{"compound": "a Si vacancy near the interface of HfO2/SiO2 on Si(110)", "system": "0.8 Å into the Si from interface 1, the upper (110) face of Si against SiO2, at a site bonded to 1 O + 3 Si", "method": "hybrid DFT (HSE06)", "remark": "one site in one model; shallow levels aren't counted; includes a wider rearrangement of the stack", "stable charge q for E_V ≤ E_F ≤ E_C of Si [e]": 0.00}
{"compound": "Ge on Si's site near the interface of SiO2 on Si(001) (model 3)", "system": "1.6 Å from interface 2 in a-SiO2, coordinated by 4 O", "method": "HISS", "remark": "one site in one model; shallow levels aren't counted", "stable charge q for E_V ≤ E_F ≤ E_C of Si [e]": 0.00}